[r²SCAN+rVV10 + harmonic transition-state theory on rescaled r²SCAN geometries and vibrations] rhodium aluminide (RhAl) in Pm-3m, cubic, interstitial O (O_i) diffusion (remark: not checked against measurements; most of the impurity would be trapped at vacancies, so a measured diffusivity would be lower): log10 of the diffusivity in m²/s (100 °C) = -11.2, log10 of the diffusivity in m²/s (400 °C) = -9.1, log10 of the diffusivity in m²/s (800 °C) = -8.2, activation energy of diffusion (Arrhenius slope at 400 °C) = 0.34 eV, log10 of the diffusion prefactor D0 in m²/s (400 °C) = -6.6
[r²SCAN + harmonic transition-state theory] one fluorine atom introduced into the amorphous Ti42Si8N50 structure, average over simulation cells, without tunneling correction (remark: not checked against measurements; a most stable site has a host atom moved to another place, and a lower one may have been missed; mostly host atoms move at a saddle, so the prefactor is poor; for H in metallic glasses such barriers are mostly above the measured ones; a learned potential made the glass; may be off by several orders of magnitude): log10 of the diffusivity in m²/s (25 °C) = -53.1, log10 of the diffusivity in m²/s (100 °C) = -43.8, log10 of the diffusivity in m²/s (400 °C) = -27.4
[r²SCAN + harmonic transition-state theory] ruthenium monosilicide (RuSi) in Pm-3m, cubic, interstitial Cl (Cl_i) diffusion (remark: not checked against measurements; the small cell strains the interstitial, raising its energy; the small cell strains the saddle, raising its energy; most of the impurity would be trapped at vacancies, so a measured diffusivity would be lower): log10 of the diffusivity in m²/s (100 °C) = -17.5, log10 of the diffusivity in m²/s (400 °C) = -12.7, log10 of the diffusivity in m²/s (800 °C) = -10.4, activation energy of diffusion (Arrhenius slope at 400 °C) = 0.81 eV, log10 of the diffusion prefactor D0 in m²/s (400 °C) = -6.6
[r²SCAN + harmonic transition-state theory] Ti2N in P42/mnm, O migration by the interstitial mechanism, in the slowest direction, within the (001) plane (remark: not checked against measurements; one saddle of the network is mostly a move of host atoms, with an assumed prefactor): log10 of the diffusivity in m²/s (100 °C) = -46.9, log10 of the diffusivity in m²/s (400 °C) = -28.8, log10 of the diffusivity in m²/s (800 °C) = -20.4, activation energy of diffusion (Arrhenius slope at 400 °C) = 3.00 eV, log10 of the diffusion prefactor D0 in m²/s (400 °C) = -6.3
[RPBE + harmonic transition-state theory on rescaled r²SCAN geometries and vibrations] an extra H atom in amorphous Ni50Zr50, mean over cells, no tunneling (remark: the same calculation in r2SCAN missed its lab check on diffusion barriers; the glass itself settled at a site, which makes this unsure; for H in metallic glasses such barriers are mostly above the measured ones; a learned potential made the glass; may be off by several orders of magnitude): log10 of the diffusivity in m²/s (25 °C) = -17.5, log10 of the diffusivity in m²/s (100 °C) = -15.3, log10 of the diffusivity in m²/s (400 °C) = -11.3
[r²SCAN+rVV10 + harmonic transition-state theory on rescaled r²SCAN geometries and vibrations] copper dialuminide (CuAl2) in I4/mcm, tetragonal, interstitial Cl (Cl_i) diffusion, direction of minimum diffusivity, lying in the (001) plane (remark: not checked against measurements; most of the impurity would be trapped at vacancies, so a measured diffusivity would be lower): log10 of the diffusivity in m²/s (100 °C) = -33.4, log10 of the diffusivity in m²/s (400 °C) = -21.2, log10 of the diffusivity in m²/s (800 °C) = -15.5, activation energy of diffusion (Arrhenius slope at 400 °C) = 2.03 eV, log10 of the diffusion prefactor D0 in m²/s (400 °C) = -6.0
[RPBE + harmonic transition-state theory on rescaled r²SCAN geometries and vibrations] MoC in P-6m2, H migration by the interstitial mechanism, no tunneling, in the slowest direction, within the (001) plane (remark: not checked against measurements; the barrier along one axis is at rougher settings; one hop wasn't confirmed by a DFT saddle, so a barrier may be higher): log10 of the diffusivity in m²/s (100 °C) = -21.1, log10 of the diffusivity in m²/s (400 °C) = -14.3, log10 of the diffusivity in m²/s (800 °C) = -11.2, activation energy of diffusion (Arrhenius slope at 400 °C) = 1.13 eV, log10 of the diffusion prefactor D0 in m²/s (400 °C) = -5.8
[RPBE + harmonic transition-state theory on rescaled r²SCAN geometries and vibrations] titanium disilicide (TiSi2) in Cmcm, orthorhombic, interstitial F (F_i) diffusion, along [001], the fastest diffusion direction (remark: not checked against measurements; most of the impurity would be trapped at vacancies, so a measured diffusivity would be lower): log10 of the diffusivity in m²/s (100 °C) = -11.5, log10 of the diffusivity in m²/s (400 °C) = -9.4, log10 of the diffusivity in m²/s (800 °C) = -8.4, activation energy of diffusion (Arrhenius slope at 400 °C) = 0.35 eV, log10 of the diffusion prefactor D0 in m²/s (400 °C) = -6.8
[r²SCAN + harmonic transition-state theory] pentatitanium trisilicide (Ti5Si3) in P6_3/mcm, hexagonal, interstitial O (O_i) diffusion, direction of minimum diffusivity, lying in the (001) plane (remark: not checked against measurements): log10 of the diffusivity in m²/s (100 °C) = -70.4, log10 of the diffusivity in m²/s (400 °C) = -41.5, log10 of the diffusivity in m²/s (800 °C) = -28.1, activation energy of diffusion (Arrhenius slope at 400 °C) = 4.80 eV, log10 of the diffusion prefactor D0 in m²/s (400 °C) = -5.5
[PBEsol + harmonic transition-state theory on rescaled r²SCAN geometries and vibrations] PtAl2 in Fm-3m, N migration by the interstitial mechanism (remark: not checked against measurements; a lower, broken-up form of the interstitial isn't counted): log10 of the diffusivity in m²/s (100 °C) = -12.7, log10 of the diffusivity in m²/s (400 °C) = -9.9, log10 of the diffusivity in m²/s (800 °C) = -8.6, activation energy of diffusion (Arrhenius slope at 400 °C) = 0.47 eV, log10 of the diffusion prefactor D0 in m²/s (400 °C) = -6.4
[r²SCAN + harmonic transition-state theory] nickel monosilicide (NiSi) in Pnma, orthorhombic, interstitial S (S_i) diffusion, at rest S takes a site of Ni and pushes that atom out, in the slowest direction, along [100] (remark: not checked against measurements; the small cell strains the saddle, raising its energy; the barrier within one plane is at rougher settings; one saddle of the network is mostly a move of host atoms, with an assumed prefactor; an unconverged hop may be higher; a lower path may have been missed; most of the impurity would be trapped at vacancies, so a measured diffusivity would be lower): log10 of the diffusivity in m²/s (100 °C) = -27.5, log10 of the diffusivity in m²/s (400 °C) = -18.2, log10 of the diffusivity in m²/s (800 °C) = -14.0, activation energy of diffusion (Arrhenius slope at 400 °C) = 1.53 eV, log10 of the diffusion prefactor D0 in m²/s (400 °C) = -6.8
[RPBE + harmonic transition-state theory on rescaled r²SCAN geometries and vibrations] ruthenia (RuO2) in P4_2/mnm, tetragonal, interstitial H (H_i) diffusion, tunneling neglected, along the fastest direction [001] (remark: not checked against measurements; run without spin, though r2SCAN would give the crystal moments): log10 of the diffusivity in m²/s (100 °C) = -16.2, log10 of the diffusivity in m²/s (400 °C) = -11.6, log10 of the diffusivity in m²/s (800 °C) = -9.5, activation energy of diffusion (Arrhenius slope at 400 °C) = 0.76 eV, log10 of the diffusion prefactor D0 in m²/s (400 °C) = -5.9